- YCl (R-3m), sheet, 3 layers: r2SCAN+rVV10 density of states N(E) averaged over approximately E_F ± 0.2 eV 1.797 states/eV per atom
- TaRu3 (Pm-3m), (111) surface, 6.7 Å film: GGA-PBEsol density of states N(E) averaged over approximately E_F ± 0.2 eV 1.197 states/eV per atom
- Ni3Al2Sb2 (Cm), (010) surface, 3.9 Å film: r²SCAN density of states N(E) averaged over approximately E_F ± 0.2 eV 0.634 states/eV per atom
- Cu3Ti-type Cu3Sn(100) surface, 6.4 Å film: r²SCAN density of states N(E) averaged over approximately E_F ± 0.2 eV 0.376 states/eV per atom
- TaNb3N4 (P-6m2, no. 187): GGA-PBE density of states N(E) averaged over approximately E_F ± 0.2 eV 0.198 states/eV per atom
- CoNiSi4(11-20) surface (R-3m, no. 166), 5.7 Å film: r²SCAN density of states N(E) averaged over approximately E_F ± 0.2 eV 0.540 states/eV per atom
- Zr2NiZnAl2(010) surface (C2/m, no. 12), 7.6 Å film: LDA density of states N(E) averaged over approximately E_F ± 0.2 eV 0.916 states/eV per atom
- VSi2, (0001) film, about 8 Å thick, with Nb for the outermost V: PW91 density of states N(E) averaged over approximately E_F ± 0.2 eV 0.763 states/eV per atom
- ScAgGe(10-10) surface (P-62m, no. 189), 15.7 Å film: GGA-PBEsol density of states N(E) averaged over approximately E_F ± 0.2 eV 0.418 states/eV per atom
- TaMo5 (Cmmm, no. 65): GGA-PBE density of states N(E) averaged over approximately E_F ± 0.2 eV 0.539 states/eV per atom
- TaAl (Cmmm), (010) surface, 19.0 Å film: GGA-PBE density of states N(E) averaged over approximately E_F ± 0.2 eV 0.545 states/eV per atom
- La2Sb(100) surface (I4/mmm, no. 139), 4.6 Å film: GGA-PBE density of states N(E) averaged over approximately E_F ± 0.2 eV 1.663 states/eV per atom
- TiTaSi2(010) surface (P-6m2, no. 187), 4.4 Å film: r²SCAN density of states N(E) averaged over approximately E_F ± 0.2 eV 0.835 states/eV per atom
- PtCrSb2(10-10) surface (P-3m1, no. 164), 3.6 Å film: GGA-PBE density of states N(E) averaged over approximately E_F ± 0.2 eV 0.573 states/eV per atom, spin polarization ratio near the Fermi energy 41.25 %, largest on-site spin moment 4.199 Bohr magnetons
- Y2AlSnGe2(100) surface (C2/m, no. 12), 5.2 Å film: GGA-PBE density of states N(E) averaged over approximately E_F ± 0.2 eV 0.390 states/eV per atom
- CeSn3(111) surface (Pm-3m, no. 221), 10.9 Å film: r2SCAN+D3(BJ) density of states N(E) averaged over approximately E_F ± 0.2 eV 1.489 states/eV per atom
- WMo (Cmmm, no. 65): PW91 density of states N(E) averaged over approximately E_F ± 0.2 eV 0.575 states/eV per atom
- ZrTiSi2(100) surface (Pmn21, no. 31), 7.5 Å film: GGA-PBEsol density of states N(E) averaged over approximately E_F ± 0.2 eV 0.572 states/eV per atom
- CuZn (R-3m), (11-20) surface, 5.3 Å film: GGA-PBEsol density of states N(E) averaged over approximately E_F ± 0.2 eV 0.321 states/eV per atom
- MoSi2C3(010) surface (Imm2, no. 44), 4.8 Å film: GGA-PBEsol density of states N(E) averaged over approximately E_F ± 0.2 eV 0.156 states/eV per atom
- D022-TiGa3 (I4/mmm, no. 139): GGA-PBEsol density of states N(E) averaged over approximately E_F ± 0.2 eV 0.356 states/eV per atom, mean Fermi speed 5.552 10⁵ m/s
- tetragonal WSi2 (I4/mmm), (001) surface, 11.7 Å film: r²SCAN density of states N(E) averaged over approximately E_F ± 0.2 eV 0.342 states/eV per atom
- AuBi2(111) surface (Fm-3m, no. 225), 12.3 Å film: GGA-PBEsol density of states N(E) averaged over approximately E_F ± 0.2 eV 0.593 states/eV per atom
- Ti5Nb (Cm), (010) surface, 4.3 Å film: optB88-vdW density of states N(E) averaged over approximately E_F ± 0.2 eV 1.824 states/eV per atom
- CrVP2 (Imm2): GGA-PBE density of states N(E) averaged over approximately E_F ± 0.2 eV 0.617 states/eV per atom, mean Fermi speed 2.831 10⁵ m/s
- NbGaC2(11-20) surface (P-3m1, no. 164), 8.8 Å film: GGA-PBE density of states N(E) averaged over approximately E_F ± 0.2 eV 0.180 states/eV per atom
- La3Sc(0001) surface (P63/mmc, no. 194), 11.3 Å film: GGA-PBE density of states N(E) averaged over approximately E_F ± 0.2 eV 1.617 states/eV per atom
- L12 ZnPt3(111) surface, 4.5 Å film: RPBE density of states N(E) averaged over approximately E_F ± 0.2 eV 1.123 states/eV per atom
- GaAlNAs (P3m1, no. 156): r²SCAN density of states N(E) averaged over approximately E_F ± 0.2 eV 0.127 states/eV per atom
- YTaGa6 (I4mm, no. 107): GGA-PBE density of states N(E) averaged over approximately E_F ± 0.2 eV 0.325 states/eV per atom, G_H 53.41 GPa, polycrystalline Young's modulus (Hill) 132.1 GPa, single-crystal elastic constant C11 150.8 GPa, single-crystal elastic constant C12 59.01 GPa, single-crystal elastic constant C13 53.45 GPa
- LaAu (Cmcm), (010) surface, 5.7 Å film: GGA-PBEsol density of states N(E) averaged over approximately E_F ± 0.2 eV 1.141 states/eV per atom
- zinc-blende TaC: GGA-PBEsol density of states N(E) averaged over approximately E_F ± 0.2 eV 0.362 states/eV per atom, mean Fermi speed 6.941 10⁵ m/s